## HfZnAl2 (Cmmm)
HLE17 results
theoretical band gap: 0.00 eV

## BaCa₂Bi₂ (#164)
DFT (PBEsol) results
mean electron effective mass: 0.47 electron masses